We ran DFT-r2SCAN on Co2Np in R3m and found that its electronic density of states N(EF) with SO coupling is 1.47 per eV per atom.

When Bi3Se4 in Cmmm is calculated with r2SCAN+rVV10, the electronic density of states N(EF) with SO coupling is 0.28 per eV per atom.

We ran DFT-r2SCAN on Ba2Y3Sn4 in P21/c and found that its electronic density of states N(EF) with SO coupling is 0.23 per eV per atom.

We ran DFT-r2SCAN on HfZr5N3 in Cmmm and found that its electronic density of states N(EF) with SO coupling is 0.42 per eV per atom and its SOC-corrected cohesive energy is 6.74 eV per atom.